| formula | symmetry | theory | remark | highest Γ-point phonon frequency [cm⁻¹] |
|---|---|---|---|---|
| LuRu2BP | Cmcm | PBEsol | without LO-TO splitting | 889 |